Crystal  Method  Result
Ca3SnO (110) covered by Nb2Se3 (10-1)  r²SCAN+rVV10  shortest film–substrate distance 2.83 Å; interface dipole (ID) 2.50 eV
Sr2Sn (001)/Ca2PI (10-11)  r²SCAN+rVV10 with HSE06 band edges  valence band lineup (film measured from the substrate) 1.95 eV; conduction band lineup (film measured from the substrate) 0.15 eV
KNbO3/KTaO3 on KNbO3(001)  a dielectric-dependent hybrid + SOC  valence band lineup (first layer measured from the second layer) 0.205 eV; calculated bandgap of the first layer 2.889 eV; calculated bandgap of the second layer 3.755 eV
Hf3Ge2/InAlAs2 (110) Schottky contact  r2SCAN  γ_int 1.08 J m⁻²